Calculated properties

PET-OMat-S (machine-learned potential) gives Pt8NiAg in P2/m a volume of 15 Å^3/atom.